Simulation summary

pristine C54 TiSi2(001), C atom (in C6O5W; bonded to W, and to 2 Si and 2 Ti of the surface) of reacted W(CO)6 (split into C6O5W (on Si and Ti) and O (on Si and Ti)), 0.64 nm⁻² coverage
functional: r2SCAN on r2SCAN+rVV10 geometries
remark: the thin slab distorts; the surface is metastable, as it has a lower form; other products may be lower
C Bader charge (ground state): -2.21 e
Bader charge on C in the core-hole state, including the charge of the hole: -2.08 e
adsorbate Bader electron gain in the core-hole state (overstates charge transfer): 0.75

bare TiN(100), C atom (in C4H12NSi; bonded to 3 H and C; one of 2 alike) of the adsorbed product of the step SiH2(NEt2)2 → SiH2(NEt2)* + NEt2*, coverage 0.86 per nm²
functional: r2SCAN on r2SCAN+rVV10 geometries
remark: the program warned about the relaxation's electronic state; the product may have lower forms; the hole is probably overscreened in this small cell
Bader charge on C in the core-hole state, including the charge of the hole: -1.14 e
adsorbate Bader electron gain in the core-hole state (overstates charge transfer): 0.57

α-cristobalite SiO2(101) with 4.9 OCH3 per nm², C atom (in C2H6In; bonded to 3 H and In; one of 2 alike) of reacted InMe3 (split into C2H6In (on O) and C2H6 (with CH3 from the slab, with no bond to the surface)), coverage 0.61 per nm²
functional: r2SCAN on r2SCAN+rVV10 geometries
remark: other products may be lower
C Bader charge (ground state): -0.40 e
Bader charge on C in the core-hole state, including the charge of the hole: -1.23 e
adsorbate Bader electron gain in the core-hole state (overstates charge transfer): 0.20
peak-to-peak variation of the initial-state carbon 1s shift among like atoms: 0.26 eV

clean GaN(10-10) surface, C atom (in C6H16NSi; bonded to 3 H and C; C-C 1.53 Å) of reacted SiH3(NiPr2) (split into C6H16NSi (on Ga and N) and H (on Ga)), 1.01 nm⁻² coverage
functional: r2SCAN on r2SCAN+rVV10 geometries
remark: other products may be lower
C Bader charge (ground state): -0.02 e
Bader charge on C in the core-hole state, including the charge of the hole: -1.12 e
adsorbate Bader electron gain in the core-hole state (overstates charge transfer): 0.15